Compound; Case; Theory; Result
CH3C(O)2CHC(C)O/Ru(10-11); -; rev-vdW-DF2; "d_min(C–Ru), adsorbate C to surface Ru 2.07 Å; d_min(O–Ru), adsorbate O to surface Ru 2.05 Å; longest C-C bond length in the adsorbate 1.53 Å; longest C-O bond length in the adsorbate 1.45 Å"
CH3 adsorbed on bare RuAl(110); coverage 1.00 per nm², intact; vdW-DF2; d_min(C_ads-Ru_surf) 2.46 Å